Calculated properties

At the r²SCAN+rVV10 level, HgZnAsBr (Pna21) shows a density of 5.98 g/cm³ and a cohesive energy of 2.12 eV/atom.
At the DFT-PBEsol level, CaIn9 intermetallic (P63mc) shows an energy of formation of -0.06 eV per atom.
According to DFT (r2SCAN), Sb2S3 (diantimony trisulfide) (R-3m) has an electronic permittivity of 15.83. In experiments on Sb2S3 (phase not stated), the electronic permittivity is 9.5 (single crystal, along c, 90 K, far-infrared reflectivity).
At the DFT (r2SCAN) level, the (001) surface of MgGa2O4 (P4122) (remark: may be polar) shows a surface energy of 2.25 J/m².
At the Boltzmann equation in r²SCAN+rVV10 level, lanthanum cadmium zinc phosphide (LaCd2ZnP3) (Cmcm) (temperature: 300) shows a mean lattice thermal conductivity at 300 K by the Boltzmann equation in r2SCAN of 5.23 W/(m K), a lattice thermal conductivity in r2SCAN with dispersion forces at 300 K in the worst direction of 1.55 W/(m K), a ratio of the lattice thermal conductivity in r2SCAN with dispersion forces at 300 K in the best direction to that in the worst of 4.7, a mean width of the phonons, as a share of their frequency, in r2SCAN with dispersion forces at 300 K of 2.3 % and a share of the lattice thermal conductivity that is tunnelling between modes at 300 K by the Boltzmann equation in r2SCAN of 2.37 %.
At the evGW0 from r²SCAN level, indium aluminum selenide (InAlSe3) (R3m) shows a least direct gap by evGW0 of 2.34 eV.
According to DFT (r2SCAN), Y2ZrIr (Pnma) (wavelength: 633, thickness: 10) has a mean absorption of a small sphere in water from 400 to 700 nm of 17.1 μm² per μm³, a mean absorption of a small sphere in water from 700 to 1350 nm of 5.5 μm² per μm³ and a mean ε2 of the transitions between bands from 800 to 2500 nm of 35.2.
At the DFT (r2SCAN) level, strontium platinum iridium oxide (SrPtIr2O6) (Cmmm) shows a density of 10.40 g/cm³, a cohesive energy of 5.18 eV/atom and a states at Fermi level of 0.531 per eV per atom.
At the G0W0@r²SCAN, with spin-orbit coupling where it matters, averaged at 300 K, over all directions level, ZrSnGe2Se6 (P312) (start: r²SCAN, carriers: holes) shows a mean hole mass by G0W0 of 0.53 mₑ.
At the r²SCAN, with a core hole level, L12 Pd3Pt (element: Pt) shows a mean Pt 4f7/2 binding energy with a core hole of 70.71 eV and a range of the Pt 4f7/2 binding energies over the sites of 0.00 eV.
According to r²SCAN+rVV10, Au2SiTe3 (Cc) has a volume of 27.8 Å³ per atom.
According to DFT (r2SCAN), a (110) slab of pyrite-type manganese diselenide (remark: perhaps lowered by a distortion) has a surface energy of 0.55 J/m².
According to DFT (r2SCAN), the (104) surface of LiUCo2B8 (Pmc21) has a surface energy of 2.15 J/m².
At the r²SCAN+rVV10 level, a (001) slab of BPH4 (Pmn21) (remark: may be polar) shows a surface energy of 0.22 J/m².
At the hybrid DFT (HSE06) level, zinc tantalum niobium oxide (ZnTaNbO6) (Pbcn) (remark: without LO-TO splitting) shows a top optical phonon of 911 cm⁻¹.
According to HSE06+D3, IrSbS3 (Pnma) has a net moment of 0.00 μB per atom.